{"formula": "aqueous complexation of [La(C2O4)(H2O)6]⁺ by C2O4²⁻ yielding [La(C2O4)2(H2O)4]⁻ + 2 H2O", "case": "ligand, in any protonation state: oxalate", "xc": "ωB97M-V/SMD//B3LYP-D4 with 12 explicit outer waters", "remark": "this method missed its lab check; the method's mean absolute error on like measurements is 2.5 log units", "log10 of the association constant at 25 °C": 4.1, "ΔG°_rxn(25 °C) [kJ/mol]": -23.7}
{"formula": "Ni2Si", "sg": "Pnma", "case": "Re migration by the vacancy mechanism, on Ni's site, paired with a vacancy of Ni, axes b < a < c", "xc": "RPBE on r2SCAN geometries", "remark": "not checked against measurements; activation energies built on it missed their lab check", "migration energy along [010] [eV]": 1.67, "upper-bound migration barrier for diffusion in the (100) plane [eV]": 2.40, "upper bound on the barrier to 3D long-range migration, E_m [eV]": 2.63, "highest saddle-point energy for solute jumps, relative to the most stable solute–vacancy pair [eV]": 1.67}
{"formula": "elementary step SiCl4* → SiCl3* + Cl* on the Si-terminated ZrSi2(021) surface, axes c < a < b", "xc": "harmonic transition-state theory on optB88-vdW//rev-vdW-DF2", "remark": "the same calculation in rev-vdW-DF2 missed its lab check on barriers; DFT didn't follow the whole path", "log10 of the forward rate constant in s⁻¹ at 200 °C": 8.9, "log10 of the forward rate constant in s⁻¹ at 300 °C": 9.5, "log10 of the forward rate constant in s⁻¹ at 400 °C": 9.9, "log10 of the backward rate constant in site⁻¹ s⁻¹ at 300 °C and unit coverages": -4.4, "common logarithm of the reaction probability per molecule striking the surface from the gas at 300 °C": -2.5}
{"formula": "N out-diffusion at Al-terminated NiAl(100)", "case": "N coverage 4.5 atoms/nm² (3 per cell), most weakly bound atom moving from its most stable subsurface site (depth ≤ 2.15 Å) to its most stable surface site, the rest staying adsorbed", "xc": "BEEF-vdW + harmonic transition-state theory on rescaled rev-vdW-DF2 geometries and vibrations", "remark": "not checked against measurements; almost no barrier, so only a formal rate", "decimal logarithm of the rate constant k in reciprocal seconds at 200 °C": 13.0, "decimal logarithm of the rate constant k in reciprocal seconds at 300 °C": 13.0, "decimal logarithm of the rate constant k in reciprocal seconds at 400 °C": 13.0}
{"formula": "rutile germanium oxide", "sg": "P42/mnm, #136", "case": "Fe_Ge, charge -1, spin 5/2, about D2h symmetry, nucleus: Fe with 6 O at 1.96 to 1.99 Å, part of the defect and with the most spin", "xc": "HSE06", "remark": "transition-metal guests' couplings missed their lab check; the orbital term is left out, and may be large", "principal value of A(⁵⁷Fe) closest to zero [MHz]": -20.6, "intermediate-magnitude eigenvalue of the iron-57 hyperfine A-tensor [MHz]": -20.6, "⁵⁷Fe hyperfine A-tensor principal value (largest in magnitude) [MHz]": -20.8, "core polarisation contribution to the ⁵⁷Fe Fermi contact coupling [MHz]": -30.0}
{"formula": "amorphous InGaZnO_x (In/Ga/Zn molar ratio 1/4/1)", "case": "O atom (bonded to 1 In and 2 Ga; 2.63 Å from the defect) at an O vacancy holding one H (charge -1; as H on metal; the missing O was bonded to 1 In, 1 Ga and 1 Zn; nearest metals Ga at 1.5 Å, In at 1.8 Å, Zn at 2.3 Å, In at 3.4 Å and Ga at 3.6 Å)", "xc": "HSE06 on r2SCAN geometries", "remark": "such values missed their lab check; a learned potential made the glass; metals trap two of the electrons, and in HSE06 such forms are almost never as stable as charge +1", "NQCC C_Q for ¹⁷O [MHz]": 4.88}
{"formula": "hydroxylated α-cristobalite SiO2(101) (single silanols, 4.9 OH/nm²)", "case": "reaction Sn-O-H* + Ti(OMe)4 → Sn-O-Ti(OMe)3* + MeOH (next cycle's ligand exchange; following O-H* + SnCl4 → O-SnCl3* + HCl and then O-SnCl3* + H2O → O-SnCl2(OH)* + HCl and then O-SnCl2(OH)* + H2O → O-SnCl(OH)2* + HCl and then O-SnCl(OH)2* + H2O → O-Sn(OH)3* + HCl; the grafted Sn is bonded to one O and one OH of the surface), calculated in a cell of 1.63 square nanometers", "xc": "HSE06-D3(BJ)//r2SCAN+rVV10", "remark": "not checked against measurements; the starting surface has a lower form", "adsorption energy prior to reaction (negative values indicate binding) [eV]": -1.90, "energy of the separated products relative to the separated reactants for the best site identified [eV]": -0.88}
{"formula": "reaction TiCpCl3* → TiCpCl2* + Cl* on Si-terminated C54-TiSi2(111) precovered with 3.7 N(CH3)2 per nm²", "case": "1.36 nm² of surface per periodic cell", "xc": "harmonic transition-state theory on RPBE//rev-vdW-DF2", "remark": "the layer rearranges into a higher form than its reference, and a lower one may exist; may be too fast, as any rise to the separated fragments isn't counted", "common logarithm of the reaction probability per surface collision from the gas phase at 300 °C, layer blocking not included": -17.9}
{"formula": "bare In0.5Ga0.5As(110) slab", "case": "etch step HF(g) → F (on 1 Ga) + H (on 1 As) (HF splitting its H-F bond, starting over Ga and As), computational cell spanning 1.46 nm² in the surface plane", "xc": "transition-state theory on r2SCAN+rVV10", "remark": "not checked against measurements; the alloy is an ordered stand-in", "log10 of the forward rate constant (s⁻¹) at 25 °C, starting from the adsorbed reactant": 9.4, "log10 of the forward rate constant (s⁻¹) at 250 °C, starting from the adsorbed reactant": 10.6, "log10 of the forward rate constant (s⁻¹) at 600 °C, starting from the adsorbed reactant": 11.3}
{"formula": "vapor-phase ligand metathesis of RuH(O)F3 with SiH4 giving RuH2(O)F2 and SiH3F", "xc": "transition-state theory with Eckart tunneling on ωB97M-V//ωB97X-D3(BJ)", "remark": "not checked against measurements; a species has a lower, rearranged form", "high-pressure-limit log₁₀(reaction efficiency per collision) at 100 °C": -11.8, "high-pressure-limit log₁₀(reaction efficiency per collision) at 200 °C": -10.2, "high-pressure-limit log₁₀(reaction efficiency per collision) at 300 °C": -9.1, "high-pressure-limit log₁₀(reaction efficiency per collision) at 400 °C": -8.4}
{"formula": "missing O atom near the interface of amorphous ZrO2 with amorphous Al2O3", "case": "0.6 Å into the amorphous ZrO2 from interface 1, total charge 0, reaction: the O vacancy + H2 → 2 H on its cations", "xc": "HSE06", "remark": "one path at one site in one model; the H2 is bound to the site; an end point may not be fully relaxed; more than one step, with one saddle converged; not checked against measurements", "reverse barrier [eV]": 1.18}
{"formula": "pristine (010) facet of β-phase Ga2O3", "case": "surface O atom (bonded to H and 2 Ga; level with the adsorbate-free surface's top heavy atom) beside reacted HBr (split into Br (on Ga) and H (on O)), adsorbate coverage of 0.73 per nm²", "xc": "r2SCAN ΔSCF on r2SCAN+rVV10 geometries", "remark": "its lab check passed, but had no case like this; the surface is metastable, as it has a lower form; other products may be lower", "O 1s BE (vs. E_vac of the adsorbate-free surface, one-point calibration to experiment) [eV]": 538.64, "binding energy offset of the oxygen 1s photoemission peak from the substrate's own peak [eV]": 2.29, "O 1s initial-state shift vs. the substrate line [eV]": 1.44, "O 1s XPS shift due to final-state effects, measured from the substrate's own peak [eV]": 0.85}